Calculated properties

We ran r²SCAN+rVV10 on a (100)-oriented Rh$_3$BiTe$_2$ surface (space group No. 63) (remark: perhaps lowered by a distortion) and found that its surface energy is 0.80 J/m².